When an extra Sn atom in amorphous Ti38B25N37 (relaxed from the largest voids, mean over sites) is calculated with RPBE on r2SCAN geometries (remark: the same calculation in r2SCAN missed its lab check; a learned potential made the glass; other atoms move most in some hops; a lower path may be missing; single hops understate the barrier to diffusion), the lowest single-hop migration barrier is 2.03 eV and the E_sol at the saddle point of the easiest hop, referenced to bulk Sn is 4.01 eV.